(010)-oriented In3PSb2 surface (Imm2), 6.7 Å thick film / DFT-LDA (remark: doubtful: it includes the strain energy of another functional's geometry) / surface energy per unit area: 0.59 J m⁻²
LaAu, (110)-cut slab, ~10 Å thick, outermost La replaced by Sc / PBEsol+SOC / average DOS within approximately ±0.2 eV of the Fermi level: 0.920 states/eV per atom
TaWMo2 (P2/m), substitutional Zr on the Ta site (ZrTa), x_Zr = 12.5% / DFT (PBEsol) / average DOS within approximately ±0.4 eV of the Fermi level: 0.470 states/eV per atom
ordered InSe0.5S0.5 (R3m), two-dimensional structure, 3-layer slab / r²SCAN+D3(BJ) (remark: doubtful) / ionization energy: 5.78 eV
(110)-oriented VPtSi surface (F-43m), 6.1 Å thick film / DFT-LDA / average DOS within approximately ±0.2 eV of the Fermi level: 0.904 states/eV per atom / spin polarization near EF: 7.17 % / largest atomic spin magnetic moment: 1.226 μ_B
SnO2 (tin dioxide) (P63mc), two-dimensional structure, 1 monolayer / HSE06@PBE / ionization energy: 9.66 eV; vs lab value: SnO2 (P42/mnm): ionisation energy 7.9 eV
RhO2 (rhodium dioxide) (P42/mnm), (110) face, 12.7 Å thick film / DFT (PBEsol) / theoretical band-gap energy: 0.00 eV
perovskite yttrium scandate / DFT-LDA (remark: doubtful: it includes the strain energy of another functional's geometry) / formation energy per atom: -3.94 eV per atom
BaHCl (P4/nmm), (100) surface, 10.9 Å film / MACE-MPA-0 (machine-learned potential) / surface energy per unit area: 0.44 J m⁻²
Sc2InGaO6 (R3) / DFT (PBEsol) / arithmetic mean of the Voigt and Reuss shear moduli: 74.15 GPa / Young's modulus (Voigt–Reuss–Hill average): 196.3 GPa / highest Γ-point phonon frequency of the simulation cell: 634.0 1/cm / alloy formation enthalpy from the R3c parent compounds ScInO3 and ScGaO3: 10.69 meV/atom / Poisson's ratio from the Hill-averaged bulk and shear moduli: 0.324 / polycrystalline P-wave velocity: 7.258 km s⁻¹
ordered K2.5Na0.5SbO4 (P2), substitutional N on the O site (NO) (site 2 of 4), x_N = 6.25% / DFT (PBEsol) / total spin magnetic moment of the cell: 1 μ_B / largest atomic spin magnetic moment: 0.566 μ_B
InCl (Cmcm), (001) surface, 11.3 Å film / DFT (r2SCAN) / electron affinity (EA): 3.22 eV
ordered ZnS0.6Se0.2Te0.2 (Cm), neutral Se-on-S antisite (SeS) (site 3 of 3), 30-atom supercell / DFT (PBE) / theoretical largest Eg near the Fermi energy: 0.272 eV / theoretical highest occupied to lowest unoccupied eigenvalue gap: 0.272 eV
rutile TiO2 (P42/mnm), neutral Ti vacancy, 24-atom cell / DFT (r2SCAN) / average outward movement of the atoms coordinating the defect site: 0.159 angstrom / largest host-atom relaxation distance: 0.488 angstrom
WTiSe4 (P-6m2), neutral Se vacancy defect (VSe) (next to 3 W), relative to the pure elements, supercell of 24 atoms / rev-vdW-DF2 / formation energy E_f: 3.46 eV
ordered Sr0.5Ca1.5ZnWO6 (P1) / vdW-DF-C09 / atomic volume: 11.8 Å³/atom